DFT results

Within r2SCAN, Ba<sub>4</sub>InTaO<sub>8</sub> (Cmmm) is found to have a maximum directional lattice thermal conductivity at 300 K from the Boltzmann transport equation with r2SCAN of 3.57 W m⁻¹ K⁻¹.
Within r2SCAN, caesium zirconate (Cs<sub>2</sub>ZrO<sub>3</sub>) (Cmcm) is found to have a maximum directional lattice thermal conductivity at 300 K from the Boltzmann transport equation with r2SCAN of 3.34 W m⁻¹ K⁻¹.